Simulation summary

ωB97M-V/SMD//B3LYP-D4 with no outer waters gives VO(C2H5O7P2)(OH)(H2O)2²⁻ (aq) (distorted octahedral, doublet, ligand bound by 2 phosphoryl O, protonated at alcohol O and phosphoryl O; ligand, in any protonation state: 1-hydroxyethane-1,1-diphosphonate) a lowest V–O(P) Wiberg bond order of 0.41, a largest V–O(phosphoryl) Wiberg bond index of the ligand of 0.44, a WBI for the terminal V–oxo bond of 1.95, a V-OH bond order (Wiberg) of 0.62, a V–O_w Wiberg bond index (min) of 0.11 and a largest Wiberg index between vanadium and any aqua ligand of 0.27.